Simulation summary

Experiment gives W5Si3 (I4/mcm) a = 9.61, c = 4.96 Å (Si3W5 type). DFT-r2SCAN predicts that pentatungsten trisilicide (W5Si3) (I4/mcm) (W5Si3-type structure) has a lattice constant a of 9.614 Å and a lattice constant c of 4.937 Å.